Calculated properties

triclinic KGdI4 (P-1) was studied in r²SCAN (remark: the magnetic order is undecided), where its maximum local magnetic moment equals 7.02 μB, its magnetization equals 0.32 T and its E(lowest non-FM order) − E(FM) equals 0.0 meV per magnetic atom.
a trigonal TiMo5HTe8(01-12) slab (P3_1) was studied in r²SCAN, where its surface formation energy equals 0.41 J/m2.